crystal & symmetry & system & method & remark & principal ¹⁷O hyperfine value (smallest in size) [MHz] & principal ¹⁷O hyperfine value (middle in size) [MHz] & principal ¹⁷O hyperfine value (largest in size) [MHz] & core-polarization part of the isotropic ¹⁷O hyperfine coupling [MHz] \\
\hline
monoclinic hafnia & P2$_1$/c & nearest-neighbor N$_\text{O}$–Sr$_\text{Hf}$ pair, charge +2, spin 1/2, on the O site with 3 Hf at a mean 2.08 Å, about C1 symmetry, nucleus: O with 4 Hf at 2.09 to 2.28 Å, 2.43 Å from the atom with the most spin & HSE06 & - & -8.21 & -8.23 & -18.2 & 2.31 \\
baddeleyite (zirconium dioxide) & - & nearest-neighbor Si$_\text{Zr}$–O$_\text{i}$ pair, charge -1, spin 1/2, about C1 symmetry, nucleus: O with 1 Si at 1.63 Å and 1 Zr at 2.26 Å, part of the defect and with the most spin & HSE06 & this charge is never the stable one & -13.0 & -15.2 & -252 & 67.1 \\
cubic yttria & Ia$\bar{3}$ & nearest-neighbor N$_\text{O}$–N$_\text{O}$ pair, charge +3, spin 1/2, about C1 symmetry, nucleus: O with 4 Y at 2.28 to 2.31 Å, 3.66 Å from the atom with the most spin & HSE06 & - & -1.37 & -1.40 & -8.73 & 1.88 \\
MgO & Fm-3m & Ni on Mg's site, charge -1, spin 1/2, about D2h symmetry, nucleus: O with 5 Mg at 1.99 to 2.09 Å and 1 Ni at 2.23 Å, 2.23 Å from the atom with the most spin, mean of 2 alike & HSE06 & - & -7.34 & -7.58 & -15.1 & 1.11 \\
α-quartz silicon dioxide & P3$_2$21 & nearest-neighbor Al$_\text{Si}$–Sn$_\text{Si}$ pair, charge +1, spin 1, about C1 symmetry, nucleus: O with 1 Si at 1.60 Å and 1 Al at 1.67 Å, 2.74 Å from the atom with the most spin & HSE06 & HSE06, which gave the structure, may spread the hole too far & 0.00 & 5.54 & -14.0 & 6.96 \\
rutile titania & - & V$_\text{O}$ defect, charge 0, spin 1, about C1 symmetry, nucleus: O with 3 Ti at 1.75 to 2.03 Å, 7.2 Å from the atom with the most spin & HSE06 & - & 0.68 & 3.67 & 4.91 & -0.69 \\
α-aluminum oxide & - & Os$_\text{Al}$ defect, charge -2, spin 1/2, about C1 symmetry, nucleus: O with 4 Al at 1.84 to 2.05 Å, 4.78 Å from the atom with the most spin & HSE06 & this charge is never the stable one & -9.40 & -9.42 & -12.9 & 0.67 \\
wurtzite zinc(II) oxide & - & nearest-neighbor Cu$_\text{Zn}$–Li$_\text{Zn}$ pair, charge -1, spin 1/2, about Cs symmetry, nucleus: O with 3 Zn at 1.96 to 1.97 Å and 1 Cu at 2.01 Å, 2.01 Å from the atom with the most spin, mean of 2 alike & HSE06 & - & -5.22 & -5.80 & -23.4 & 4.33 \\
rutile GeO2 & P42/mnm & Zn on Ge's site, charge 0, spin 1, about Cs symmetry, nucleus: O with 2 Ge at 1.82 to 1.87 Å and 1 Zn at 1.94 Å, 2.52 Å from the atom with the most spin & HSE06 & - & -2.68 & -3.72 & -38.8 & 10.3 \\
bixbyite indium(III) oxide & - & nearest-neighbor Hf$_\text{In}$–F$_\text{i}$ pair, charge +1, spin 1/2, on the In site with 6 O at a mean 2.19 Å, about C1 symmetry, nucleus: O with 1 Hf at 2.15 Å and 3 In at 2.19 to 2.22 Å, 2.58 Å from the atom with the most spin & HSE06 & a lower, rearranged state exists & 0.45 & 0.56 & -21.1 & 5.86 \\
A-type lanthana & - & nearest-neighbor N$_\text{O}$–Zr$_\text{La}$ pair, charge +3, spin 1/2, on the O site with 4 La at a mean 2.39 Å, about C1 symmetry, nucleus: O with 1 N at 1.36 Å and 5 La at 2.61 to 2.94 Å, 1.36 Å from the atom with the most spin & HSE06 & - & 14.2 & 17.9 & -103 & 32.3 \\
zirconium orthosilicate & I4$_1$/amd & nearest-neighbor V$_\text{O}$–V$_\text{O}$ pair, charge +1, spin 1/2, about C2v symmetry, nucleus: O with 1 Si at 1.63 Å and 2 Zr at 2.05 to 2.29 Å, 5.52 Å from the atom with the most spin, mean of 2 alike & HSE06 & - & -5.44 & -5.56 & -6.95 & 0.15 \\